{"compound": "ordered AlAs0.2Sb0.8", "space_group": "I-4", "method": "TASK", "harmonic mean of the directional hole effective masses [mₑ]": 0.244}
{"compound": "BaP2O4H4", "space_group": "Ccce", "system": "+1% uniaxial strain along [001], other dimensions held", "method": "r²SCAN+D3(BJ)", "harmonic mean of the directional hole effective masses [mₑ]": 1.527}
{"compound": "IrSbP", "space_group": "P21/c", "method": "r²SCAN", "remark": "doubtful", "harmonic mean of the directional hole effective masses [mₑ]": 0.320}
{"compound": "Cd5HgS3Te3", "space_group": "Cm", "system": "+1.6% biaxial strain in the (001) plane", "method": "LAK", "harmonic mean of the directional hole effective masses [mₑ]": 0.283}
{"compound": "C7H5NO5", "space_group": "P-1", "method": "r²SCAN+D3(BJ)", "harmonic mean of the directional hole effective masses [mₑ]": 3.086}
{"compound": "RbMg4Sb3", "space_group": "P4/mmm", "method": "PBEsol", "harmonic mean of the directional hole effective masses [mₑ]": 0.522}
{"compound": "KSnAs", "space_group": "P63mc", "system": "+2% biaxial strain in the (10-10) plane", "method": "WC", "harmonic mean of the directional hole effective masses [mₑ]": 0.342, "energy relative to the unstrained structure [meV atom⁻¹]": 3.618, "avg. in-plane stress (+ = tension) [GPa]": 1.015}
{"compound": "calcium magnesium dioxide", "space_group": "Pmmn", "method": "r²SCAN+SOC", "harmonic mean of the directional hole effective masses [mₑ]": 0.975}